DFT results

the step CH$_3$CH(CH$_3$)OH* → CH$_3$CH(CH$_3$)O* + H* on hfac-precovered Rh(111) (1.3 hfac/nm²) (1.57 nm² cell, hfac: hexafluoroacetylacetonate) was studied in harmonic transition-state theory on RPBE//rev-vdW-DF2 (remark: the barrier may be too high, as the path starts above the reactants' lowest state; any barrier to entering the layer is left out; may be too fast, as any rise to the separated fragments isn't counted), where its base-10 logarithm of the reaction probability per incident gas molecule at 300 °C, if not blocked by the layer equals -11.6.